DFT results

H-passivated Si(100)-2×1 (one H on every dimer atom) after H-to-Br exchange at an areal density of 1.7 nm⁻², recoil ejection of Br from the surface, Br knocked outward at 0° to the surface normal, no atom higher, 1 Br-Si bond to the substrate, 1.18 nm² supercell at 0 K by r²SCAN molecular dynamics (remark: this method missed its lab check on differences between elements' cohesive energies) → threshold recoil energy 4.82 eV, recoil-threshold to frozen-atom-removal energy ratio 1.32
initially adsorbate-free TiN(100) slab with O added at an areal density of 1.4 nm⁻², recoil ejection of TiO from the surface, COM kick to TiO along the outward normal, 5 Ti-N bonds to slab, group's Ti at depth 1.66 Å from topmost atom, A_cell = 0.71 nm², T = 0 K by r²SCAN molecular dynamics (remark: not checked against measurements; the threshold for a recoil of one of its atoms alone could be quite different) → threshold recoil energy 7.69 eV, recoil-threshold to frozen-atom-removal energy ratio 1.00